hybrid DFT (HSE06) run on HfO2/SiO2 on (001) Si0.75Ge0.25 coherently strained to silicon, added F atom (bonded to 1 Si at 1.60 Å; 0.4 Å into the amorphous SiO2 from the Si0.75Ge0.25/SiO2 interface at the channel's upper face) at a Si dangling bond (backed by one Ge, one O and one Si) with added F (charge 0; 0.2 Å into the Si0.75Ge0.25 from the Si0.75Ge0.25/SiO2 interface at the channel's upper face) in a stack (remark: one small model of the interface; the alloy is an ordered stand-in) finished: fluorine partial atomic charge (IAO scheme, ground state) = -0.54 e
hybrid DFT (HSE06) run on Al2O3 on InGaZnO4 (both amorphous), added F atom (bonded to 1 Ga at 1.93 Å and 1 Zn at 2.11 Å with an angle of 117°; 2.6 Å into the amorphous InGaZnO4 from the interface) at Sn on Ga's site with added F (charge 0; 2.8 Å into the amorphous InGaZnO4 from the interface) in a stack (remark: one small model of the interface; includes a wider rearrangement of the stack) finished: fluorine partial atomic charge (IAO scheme, ground state) = -0.59 e